crystal & symmetry & method & result \\
\hline
InPd2Sm2 & P4/mbm, tetragonal & r2SCAN & minimum Pd–Pd interatomic distance 2.79 Å; shortest Sm–Pd distance 2.88 Å; shortest Pd–In distance 3.06 Å \\
Ca3In & P63/mmc, hexagonal & r2SCAN & imaginary part of the interband dielectric function at 0.5 eV 7.6; imaginary part of the interband dielectric function at 0.75 eV 21; imaginary part of the interband dielectric function at 1 eV 35; imaginary part of the interband dielectric function at 1.25 eV 31; imaginary part of the interband dielectric function at 1.5 eV 27; imaginary part of the interband dielectric function at 2 eV 14 \\